DFT results

HSE06 predicts that yttrium fluorosulfide (space group P4/nmm) has a calculated minimum direct energy gap of 3.207 eV.

HISS predicts that GeS2 (space group I41/amd) has a calculated minimum direct energy gap of 2.507 eV.